Computed values

RbLiCu2(SO4)2(OH)·H2O in Cm, monoclinic by DFT (r2SCAN) → m_e* along b 4.7 m0, electron effective mass m_e* at 9° from a 38 m0
RbAcSiS4 in P2_1/m, monoclinic by r2SCAN+rVV10 → m_e* along b 0.73 m0, electron effective mass at 8° from [10−1] 1.1 m0, electron effective mass at 10° from [101] 2.8 m0
DyCu2InO4 in P-3m1, trigonal by DFT (r2SCAN) → ab-plane effective electron mass 0.42 m0, conduction-band effective mass along c 1.3 m0
K2Ca2PoO6 in C2/m, monoclinic by DFT (r2SCAN) → m_e* along b 0.75 m0, effective mass of conduction electrons along a direction inclined 2° to the reciprocal lattice vector a* 0.83 m0, m_e* at 2° from c 1.2 m0
TlCaAsCl6 in P312, trigonal by r2SCAN+rVV10 → ab-plane effective electron mass 1.7 m0, conduction-band effective mass along c 0.86 m0
YSi4B18C in C2/m, monoclinic by DFT (r2SCAN) → electron effective mass m_e* at 13° from the (001) normal 0.48 m0, m_e* along b 0.51 m0, electron effective mass m_e* at 13° from a 0.95 m0
BaY3F11 in Pmma by DFT (r2SCAN) → m_e* along b 0.63 m0, a-axis electron effective mass 0.67 m0, conduction-band effective mass along c 0.77 m0
C24H16Mo3N4O9 in C2, monoclinic by r2SCAN+rVV10 → m_e* at 13° from c 17 m0, m_e* along b 32 m0, effective mass of conduction electrons along a direction inclined 13° to the reciprocal lattice vector a* 39 m0
BaZnTiSe4 in P4/nbm by r2SCAN+rVV10 → ab-plane effective electron mass 2.1 m0, conduction-band effective mass along c 0.79 m0
PuTaO6 in C2/m by DFT (r2SCAN) → m_e* along b 1.2 m0, electron effective mass m_e* at 26° from the (001) normal 1.6 m0, electron effective mass at 7° from [10−1] 1.7 m0
Cs3BS3 in P2_1/c, monoclinic by r2SCAN+rVV10 → m_e* along b 1.1 m0, electron effective mass at 21° from [10−1] 2.6 m0, electron effective mass at 5° from [101] 5.1 m0
Ra2CeO4 in Pbam, orthorhombic by DFT (r2SCAN) → conduction-band effective mass along c 20 m0
YI2 in R3m, rhombohedral by r2SCAN+rVV10 → ab-plane effective electron mass 2.0 m0, conduction-band effective mass along c 37 m0
Ba2GaHP4O14 in P-1 by DFT (r2SCAN) → electron effective mass m_e* at 13° from the (001) normal 0.50 m0, electron effective mass m_e* at 25° from a 0.53 m0, electron effective mass at 6° from the b axis 0.54 m0
SrGe(BO3)2 in R-3, rhombohedral by DFT (r2SCAN) → ab-plane effective electron mass 0.85 m0, conduction-band effective mass along c 6.7 m0
Rb3Mn2GeBr9 in P-3m1, trigonal by r2SCAN+U+rVV10 → ab-plane effective electron mass 0.33 m0, conduction-band effective mass along c 0.53 m0